DFT results

Compound	Symmetry	System	experimental value	Functional	Remark	Result
hexagonal niobium cobalt silicide (NbCoSi)	P-62m	-	-	DFT (PBEsol)	-	density 7.567 g/cm³; mean nearest-neighbour (NN) spacing 2.383 Å; cell length a 6.160 Å; length of lattice vector c 3.604 Å; average distance from the Si site to its 12 nearest neighbors 2.650 Å
LaPt2P	Cmmm	-	-	DFT (PBEsol)	-	density 12.20 g/cm³; mean nearest-neighbour (NN) spacing 2.552 Å; cell length a 4.127 Å; unit cell dimension b 18.25 Å; length of lattice vector c 4.047 Å; mean first-shell distance at the Pt site 2.445 Å
Y4HfGe3O14	R-3m	-	-	r2SCAN meta-GGA	-	density 6.372 g/cm³; mean nearest-neighbour (NN) spacing 1.988 Å; cell length a 7.097 Å; length of lattice vector c 17.49 Å; average distance from the Ge site to its 6 nearest neighbors 1.912 Å
tetragonal lanthanum iron iridium silicide (La2FeIr4Si3)	P-4m2	-	-	DFT (PBEsol)	not the ground state	density 11.46 g/cm³; mean nearest-neighbour (NN) spacing 2.575 Å; cell length a 4.143 Å; length of lattice vector c 10.02 Å; mean first-shell distance at the Si site 2.435 Å
tetragonal TiAg2Al intermetallic	P4/mmm	-	-	r2SCAN meta-GGA	-	density 7.258 g/cm³; mean nearest-neighbour (NN) spacing 2.780 Å; cell length a 2.975 Å; length of lattice vector c 7.514 Å; average distance from the Ag site to its 13 nearest neighbors 2.922 Å
tetragonal magnesium mercury zinc oxide (MgHgZn2O4)	I-42m	-	-	DFT (PBEsol)	-	density 6.690 g/cm³; mean nearest-neighbour (NN) spacing 2.006 Å; cell length a 4.708 Å; length of lattice vector c 9.401 Å; average distance from the Hg site to its 4 nearest neighbors 2.245 Å
TiWCoCu	Pm	-	-	r2SCAN meta-GGA	-	density 10.84 g/cm³; mean nearest-neighbour (NN) spacing 2.542 Å; cell length a 5.631 Å; unit cell dimension b 3.163 Å; length of lattice vector c 6.094 Å; conventional unit cell angle β 90.53 °
hexagonal tantalum molybdenum carbide (TaMoC2)	P-6m2	-	-	r2SCAN meta-GGA	-	density 11.47 g/cm³; mean nearest-neighbour (NN) spacing 2.212 Å; cell length a 2.974 Å; length of lattice vector c 5.688 Å; average distance from the Ta site to its 6 nearest neighbors 2.266 Å
rhombohedral barium indium nitride (Ba8InN4)	R-3m	-	-	r2SCAN meta-GGA	-	density 4.490 g/cm³; mean nearest-neighbour (NN) spacing 2.821 Å; cell length a 8.046 Å; length of lattice vector c 25.12 Å; average distance from the Ba site to its 3 nearest neighbors 2.761 Å
Ta2Si5C7	R3m	-	-	r2SCAN meta-GGA	-	density 6.066 g/cm³; mean nearest-neighbour (NN) spacing 1.923 Å; cell length a 3.154 Å; length of lattice vector c 55.89 Å; average distance from the Ta site to its 4 nearest neighbors 2.070 Å
orthorhombic TiCo4Ga3 intermetallic	Pmmm	-	-	r2SCAN meta-GGA	-	density 8.662 g/cm³; mean nearest-neighbour (NN) spacing 2.484 Å; cell length a 3.039 Å; unit cell dimension b 3.951 Å; length of lattice vector c 7.868 Å; average distance from the Ti site to its 8 nearest neighbors 2.487 Å
Cs2PdO2	Immm	-	-	r2SCAN meta-GGA	-	density 6.561 g/cm³; mean nearest-neighbour (NN) spacing 2.489 Å; cell length a 3.328 Å; unit cell dimension b 6.371 Å; length of lattice vector c 9.652 Å; average distance from the O site to its 2 nearest neighbors 2.109 Å
orthorhombic AuSn intermetallic	Cmmm	-	AuSn (P63/mmc): density 11.833 g/cm³ (287.8 K, specific gravity of alloy at this composition)	DFT (PBEsol)	-	density 12.37 g/cm³; mean nearest-neighbour (NN) spacing 2.985 Å; cell length a 4.768 Å; unit cell dimension b 4.945 Å; length of lattice vector c 3.593 Å; minimum Au–neighbor distance d_min 2.985 Å
orthorhombic strontium copper tin germanide (Sr2Cu2SnGe3)	Amm2	-	-	r2SCAN meta-GGA	-	density 6.048 g/cm³; mean nearest-neighbour (NN) spacing 2.694 Å; cell length a 4.304 Å; unit cell dimension b 4.466 Å; length of lattice vector c 18.25 Å; average distance from the Sn site to its 3 nearest neighbors 2.650 Å
tetragonal barium strontium calcium selenide (BaSrCa2Se8)	P422	-	-	HSE06 hybrid DFT	-	density 4.795 g/cm³; mean nearest-neighbour (NN) spacing 2.655 Å; cell length a 6.388 Å; length of lattice vector c 7.949 Å; mean first-shell distance at the Se site 2.386 Å
Ni6Ga2Zn	C2/m	-	-	r2SCAN meta-GGA	-	density 9.010 g/cm³; mean nearest-neighbour (NN) spacing 2.447 Å; cell length a 4.373 Å; unit cell dimension b 12.61 Å; length of lattice vector c 4.214 Å; conventional unit cell angle β 117.9 °
orthorhombic ZnSiO3	Ibam	-	ZnSiO3 (ilmenite, R-3): density 5.253 g/cm³ (X-ray density, powder X-ray diffraction)	r2SCAN meta-GGA	doubtful: a label or description may not fit the structure that was computed	density 3.373 g/cm³
tetragonal lithium yttrium oxide (LiYO2)	P4/nmm	-	LiYO2 (phase not stated): density 4.12 g/cm³	HSE06+D3	-	density 4.385 g/cm³; mean nearest-neighbour (NN) spacing 2.054 Å; cell length a 3.306 Å; length of lattice vector c 8.860 Å; mean first-shell distance at the Y site 2.002 Å
orthorhombic Pd4Cu3Ag2 intermetallic	Immm	-	-	r2SCAN meta-GGA	-	density 10.65 g/cm³; mean nearest-neighbour (NN) spacing 2.655 Å; cell length a 3.677 Å; unit cell dimension b 8.391 Å; length of lattice vector c 8.410 Å; average distance from the Cu site to its 12 nearest neighbors 2.727 Å
hexagonal lanthanum gold germanide (LaAuGe)	P6_3/mmc	-	-	r2SCAN meta-GGA	-	density 9.432 g/cm³; mean nearest-neighbour (NN) spacing 2.826 Å; cell length a 4.472 Å; length of lattice vector c 8.304 Å; average distance from the Au site to its 3 nearest neighbors 2.582 Å
orthorhombic Li4AuCu3 intermetallic	Pmm2	-	-	r2SCAN meta-GGA	-	density 6.161 g/cm³; mean nearest-neighbour (NN) spacing 2.560 Å; cell length a 2.618 Å; unit cell dimension b 4.292 Å; length of lattice vector c 9.964 Å; average distance from the Li site to its 7 nearest neighbors 2.649 Å
monoclinic AuSeO3	P2_1/m	-	-	DFT (PBEsol)	-	density 8.070 g/cm³; mean nearest-neighbour (NN) spacing 1.865 Å; cell length a 5.742 Å; unit cell dimension b 7.049 Å; length of lattice vector c 6.746 Å; conventional unit cell angle β 102.5 °
Au3Zn	Immm	-	-	r2SCAN meta-GGA	-	density 16.27 g/cm³; mean nearest-neighbour (NN) spacing 2.700 Å; cell length a 3.583 Å; unit cell dimension b 4.283 Å; length of lattice vector c 8.728 Å; average distance from the Zn site to its 8 nearest neighbors 2.731 Å
Ge4S2SeTe	R3m	R3m order with 30% unlike pairs	-	r2SCAN meta-GGA	-	density 4.977 g/cm³; mean nearest-neighbour (NN) spacing 2.617 Å; cell length a 3.910 Å; length of lattice vector c 84.85 Å
orthorhombic Y4AgAl3 intermetallic	Pmm2	-	-	r2SCAN meta-GGA	-	density 4.566 g/cm³; mean nearest-neighbour (NN) spacing 2.927 Å; cell length a 3.824 Å; unit cell dimension b 4.488 Å; length of lattice vector c 11.54 Å; average distance from the Ag site to its 9 nearest neighbors 3.045 Å
Y2Ir6B	Fm-3m	-2% biaxial strain in the (001) plane	-	r2SCAN meta-GGA	-	density 16.52 g/cm³; mean nearest-neighbour (NN) spacing 2.268 Å; shortest B nearest-neighbour distance 2.087 Å; first-shell B bond distance (max.) 2.143 Å; out-of-plane strain normal to (001) 1.750 %
monoclinic sodium scandium titanium sulfide (Na2ScTiS4)	P2/m	-	-	r2SCAN meta-GGA	-	density 2.884 g/cm³; mean nearest-neighbour (NN) spacing 2.606 Å; cell length a 6.376 Å; unit cell dimension b 3.674 Å; length of lattice vector c 6.898 Å; conventional unit cell angle β 107.9 °
trigonal NbVSi3C5	P3m1	-	-	DFT (PBEsol)	-	density 4.275 g/cm³; mean nearest-neighbour (NN) spacing 1.912 Å; cell length a 3.118 Å; length of lattice vector c 13.30 Å; average distance from the V site to its 4 nearest neighbors 1.940 Å
CuAsTe	Pbcn	-	-	r2SCAN meta-GGA	-	density 5.952 g/cm³; mean nearest-neighbour (NN) spacing 2.413 Å; cell length a 12.36 Å; unit cell dimension b 7.069 Å; length of lattice vector c 20.39 Å; average distance from the Te site to its 4 nearest neighbors 2.571 Å
tetragonal Sn3Bi intermetallic	I-42d	-	-	r2SCAN meta-GGA	-	density 8.040 g/cm³; mean nearest-neighbour (NN) spacing 3.073 Å; cell length a 8.489 Å; length of lattice vector c 6.479 Å; average distance from the Bi site to its 6 nearest neighbors 3.202 Å
tetragonal La2NiCu intermetallic	P4/mmm	-	-	r2SCAN meta-GGA	-	density 7.182 g/cm³; mean nearest-neighbour (NN) spacing 3.087 Å; cell length a 3.585 Å; length of lattice vector c 7.195 Å; minimum Ni–neighbor distance d_min 3.065 Å
monoclinic calcium indium iodide (CaIn2I4)	C2/m	-	-	DFT (PBEsol)	-	density 4.771 g/cm³; mean nearest-neighbour (NN) spacing 3.135 Å; cell length a 14.87 Å; unit cell dimension b 4.549 Å; length of lattice vector c 9.852 Å; conventional unit cell angle β 125.7 °